La5Bi3 [P63/mcm], neutral B interstitial, 32-atom cell, La-rich by SevenNet-l3i5 (machine-learned potential) -> E_form -0.20 eV
GeBiSbTe4 [R3m], neutral tellurium-on-germanium antisite defect (Te_Ge), 28-atom cell, from the pure elements by rev-vdW-DF2 -> E_form 0.95 eV
zinc-blende CdS [F-43m], neutral missing cadmium atom (v_Cd), 32-atom cell, Cd-rich by PBE -> E_form 4.05 eV
ordered Al0.5Ga1.5O3 [Cm], neutral missing oxygen atom (v_O) (site 6 of 6), 30-atom cell, from the pure elements by PBEsol -> E_form 4.98 eV
ordered In0.5Ga0.5N [Cm], neutral missing gallium atom (v_Ga) (site 2 of 3), 36-atom cell, from the pure elements by r2SCAN -> E_form 7.26 eV
Si7C5Ge2 [P1], neutral Si vacancy (site 7 of 7), 28-atom cell, from the pure elements by LDA (remark: doubtful: it includes the strain energy of another functional's geometry) -> E_form 0.94 eV
Ca3LaSi8 [P-4m2], neutral O interstitial, 24-atom cell, from the pure elements by r2SCAN -> E_form -3.43 eV
In2GaSb3 [P3m1], neutral missing antimony atom (v_Sb) (next to 4 In), 24-atom cell, from the pure elements by PET-OMat-S (machine-learned potential) -> E_form 1.93 eV